| formula | system | method | shortest bond from adsorbate N to surface Mo [Å] | largest change in C-N bond length on adsorption [Å] | largest change in C-H bond length on adsorption [Å] |
|---|---|---|---|---|---|
| HNEt2 adsorbed on bare Mo(110) | coverage 0.89 per nm², intact | r²SCAN+rVV10 | 2.33 | 0.035 | -0.013 |